DFT results

| Formula | Theory | Remark | Valence band offset (WTe$_{2}$ relative to ZrSeS) [eV] |
|---|---|---|---|
| ZrSeS/WTe$_{2}$ heterobilayer | r²SCAN+rVV10 with HSE06 band edges | unreliable, as it has next to no gap; this method failed a lab check: barrier for holes | 1.359 |